First-principles data

LiTeO2Br (P21/m) was studied in r2SCAN+rVV10, where its net magnetization equals 0.00 μB per atom.
cubic Sc5Mg3Rh2Cd2 (F-43m) was studied in r2SCAN meta-GGA, where its net magnetization equals 0.00 μB per atom.
EuIrGe2 (Cmcm) was studied in r2SCAN meta-GGA, where its net magnetization equals 0.00 μB per atom.
rhombohedral LuSc3O6 (R3) was studied in r2SCAN meta-GGA, where its net magnetization equals 0.00 μB per atom.
Y2FeScO6 (R3) was studied in r2SCAN+U, where its net magnetization equals 0.00 μB per atom.
Within r2SCAN+rVV10, BiPd2AuO6 (Cmmm) is found to have a net magnetization of 0.00 μB per atom.
trigonal Li2EuTe2 (P-3m1) was studied in GGA-PBE, where its net magnetization equals 1.40 μB per atom.
trigonal Ti2TaCo6Ge3 (P-3m1) was studied in r2SCAN meta-GGA, where its net magnetization equals 0.58 μB per atom.
Within r2SCAN meta-GGA, rhombohedral YInTe2 (R-3m) is found to have a net magnetization of 0.00 μB per atom.
Within r2SCAN+U, KNiO2 (Ima2) is found to have a net magnetization of 0.00 μB per atom.
Within r2SCAN+rVV10, ErBi (Fm-3m) (remark: 4f moments left out) is found to have a net magnetization of 0.00 μB per atom.
Within r2SCAN meta-GGA, orthorhombic Na2Li3AuS3 (Cccm) is found to have a net magnetization of 0.00 μB per atom.